formula; system; theory; remark; intensity-weighted harmonic frequency ΣI_iω_i/ΣI_i [cm⁻¹]
amorphous SiO2 surface with 4.1 OH groups per nm²; "band of the bend of OH bonded to Si (mixed with the rock of CH3 bonded to C; rock of CH3 bonded to N; the highest in wavenumber of 3 such; 2 modes per cell) at the reacting site before the step (O)2Hf(NEtMe)2* + H2O → (O)2Hf(NEtMe)(OH)* + HNEtMe (earlier: Hf(NEtMe)4 binds at O-H and loses NEtMe as HNEtMe, then the grafted group loses NEtMe as HNEtMe to another O-H), A_cell = 1.5 nm²"; r²SCAN+rVV10; "such values missed their lab check in r2SCAN+rVV10; one small patch, and a learned potential made the glass"; 1082